Simulation summary

HSE06@PBE run on GeSiO4 (No. 4), ε = +3% along [100], all other strain components zero finished: calculated smallest valence-to-conduction band gap at the same k-point = 6.080 eV
LDA run on CoFe4 (No. 139) finished: electronic density of states near the Fermi level (within about 0.2 eV) = 0.747 states/eV per atom, spin polarisation in the vicinity of the Fermi level = 20.01 %, maximum spin magnetic moment on a single atom = 2.542 Bohr magnetons
PBE run on NiVSbO6 (Cc) (remark: not the ground state) finished: magnetic moment = 0.2 μB/atom
SevenNet-0 (machine-learned potential) run on In5P4As (No. 119) finished: enthalpy of formation = -0.2 eV/atom
PET-OMAD-S (machine-learned potential) run on GaIn4PAs4 (No. 119) finished: enthalpy of formation = -0.2 eV/atom
PET-OMat-S (machine-learned potential) run on Ga3P2As (Imm2), on the lattice of In3P2As finished: Hill shear modulus = 31.41 GPa, Hill-averaged Young's modulus = 58.68 GPa, νH = -0.066, polycrystalline longitudinal elastic wave velocity vl = 4.119 km s⁻¹, polycrystalline transverse sound velocity = 3.001 km s⁻¹, Debye temperature from elastic constants = 319.6 K
r²SCAN run on B1 MgSe finished: enthalpy of formation = -1.5 eV/atom [expt.: formation enthalpy -272 kJ/mol (NaCl type (B1), 298 K)]
PBEsol run on LaScTa2O8 (Cm), +1.5% uniaxial strain along [001] finished: distance from Ta to its farthest first-shell neighbor = 2.156 Å, average transverse strain = -0.298 %